Calculated properties

β-Si3N4(0001) with 6.0 NH2 and 6.0 NH per nm², reaction N-SiHCl2* + N → N-SiCl2* + NH (hydrogen abstraction by a radical; following N-H* + SiHCl3 → N-SiHCl2* + HCl; the grafted Si is bonded to one NH of the surface), 1.50 nm² cell | transition-state theory on rev-vdW-DF2//r²SCAN+rVV10 (remark: not checked against measurements) | base-10 logarithm of the forward reaction rate (s⁻¹ per vacant site) for the gaseous reactant at 1 Torr and 100 °C: 4.4 | base-10 logarithm of the forward reaction rate (s⁻¹ per vacant site) for the gaseous reactant at 1 Torr and 200 °C: 4.5 | base-10 logarithm of the forward reaction rate (s⁻¹ per vacant site) for the gaseous reactant at 1 Torr and 300 °C: 4.6 | base-10 logarithm of the forward reaction rate (s⁻¹ per vacant site) for the gaseous reactant at 1 Torr and 400 °C: 4.7 | log10 of the rate constant (s⁻¹) for reaction from the adsorbed state at 100 °C: 10.2 | log10 of the rate constant (s⁻¹) for reaction from the adsorbed state at 200 °C: 10.7
luzonite Ga0.75Al0.25As, Bi_{Ga}, chemically ordered alloy | HSE06 hybrid DFT (remark: spin-orbit coupling matters here, and is left out) | charge-state transition level (1+/2+) referenced to the VBM: 0.38 eV | charge-state transition level (1+/2+) under the CBM: 1.29 eV | charge-state transition level (0/1+) referenced to the VBM: 0.85 eV | charge-state transition level (0/1+) under the CBM: 0.82 eV
reaction MoO2(acac)2* + O* → MoO2(CH3C(O)CC(CH3)O)(acac)* + OH* on Mo(110) precovered with 4.6 O per nm², 1.75 nm² cell, acac: acetylacetonate | r²SCAN+rVV10//rev-vdW-DF2 (remark: the same calculation in rev-vdW-DF2 missed its lab check on clean surfaces' barriers) | activation energy E_a (reference: reactants adsorbed separately): 1.35 eV
a-SiO2 surface at a coverage of 4.1 OH/nm², band of the torsion of OH bonded to Si (one mode per cell) at the reacting site before the step O-H* + O-SiMe2(NMe2)* → (O)2SiMe2* + HNMe2 (earlier: SiMe2(NMe2)2 binds at O-H and loses NMe2 as HNMe2), simulation cell of 1.5 nm² | r²SCAN+rVV10 (remark: one small patch, and a learned potential made the glass) | fraction of the band's vibrational character from the assigned motion: 79 %
gaseous 1-methylcyclopentadiene (MeCpH), C atom (bonded to H and 2 C; C-C 1.35 to 1.46 Å; the higher in binding energy of 2 such), single molecule in vacuum | CCSD(T) with a fixed core hole on r²SCAN+rVV10 geometries | C 1s core-level shift with respect to C bound to 4 H atoms in gaseous CH4: -0.60 eV
hydrogen interstitial (H_i) in a-In-Ga-Zn-O with In:Ga:Zn = 2:1:1, 171-atom supercell, sample 3 | r²SCAN + transition-state theory (remark: a learned potential made the glass; the activation energy is too high, to judge by measurements) | log₁₀(D / cm² s⁻¹) in charge state +1 at 100 °C: -17.3 | log₁₀(D / cm² s⁻¹) in charge state +1 at 200 °C: -13.9 | log₁₀(D / cm² s⁻¹) in charge state +1 at 300 °C: -11.7 | log₁₀(D / cm² s⁻¹) in charge state +1 at 400 °C: -10.1
the gas-phase ligand exchange Zr(N(CH3)2)4 + BH3 → ZrH(N(CH3)2)3 + BH2N(CH3)2 | ωB97M-V//ωB97X-D3(BJ) (remark: not checked against measurements) | ΔH_r(T = 298 K): -77.1 kJ mol⁻¹ | ΔG_r at 1 bar and 100 °C: -79.1 kJ mol⁻¹ | ΔG_r at 1 bar and 200 °C: -80.9 kJ mol⁻¹ | ΔG_r at 1 bar and 300 °C: -83.0 kJ mol⁻¹ | ΔG_r at 1 bar and 400 °C: -85.3 kJ mol⁻¹
borosilicate glass with an atomic ratio B:Si = 4:15 (modeled as Si30B8O72), one HF molecule | rev-vdW-DF2 on r²SCAN+rVV10 geometries (remark: not checked against measurements; the glass is a bond-switching model; in some cells one of the path's saddles is unconfirmed, so the barrier may be too low) | permeation energy barrier ΔE_perm (top of the easiest pathway through the glass, with the free gas as zero), median value for 5 cells: 0.14 eV | 5-cell median of the bottleneck energy on the easiest diffusion path through the glass, relative to the most stable site: 0.65 eV
interstitial F beneath the Si-terminated (10-11) surface of hexagonal MoSi2, 4 F* per cell, areal density 5.6 nm⁻², weakest-binding one moved to its minimum-energy site in the first 2.15 Å under the surface, other F* staying adsorbed | rev-vdW-DF2 (remark: metastable, as a structure with a displaced host atom lies lower) | largest atomic displacement in the host lattice caused by all the cell's fluorine atoms together: 0.66 Å | substrate deformation energy per supercell caused by all its F atoms: 3.02 eV
ferroelectric orthorhombic (Pca2_1) Hf0.5Zr0.5O2(111) sandwiched between short-circuited Rh(111) electrodes, 6 cation planes thick, ordered alloy, fcc Rh strained to fit the film, abrupt single-domain model, polarization counted from cubic fluorite, with 1/2 O removed and 1/2 F added for each outermost cation at its top interface, polarized toward the top interface, at the interface that the polarization points toward | r²SCAN+rVV10 (remark: not checked against measurements) | areal number density of film Zr to electrode Rh contacts: 15.5 per nm² | minimum distance between Zr in the film and Rh in the electrode: 2.83 Å | mean contact distance d(Zr_film–Rh_electrode): 3.19 Å
ZrCp adsorbed on Al-terminated D023-ZrAl3(110) | rev-vdW-DF2 | net Bader charge of the adsorbate: 0.65 e | ΔWF on adsorption, 1.47 nm² per adsorbate: -0.09 eV | highest harmonic vibrational frequency of the adsorbate: 3156 cm-1
(Ca, Mo) co-doped monoclinic ZrO2 (P21/c) with 6.25% Ca and 6.25% Mo on the cation sites, stress-free, Zr28Ca2Mo2O64 SQS supercell, one configuration | r²SCAN+rVV10 (remark: not checked against measurements) | B_H: 149 GPa | modulus of rigidity (Hill average): 85 GPa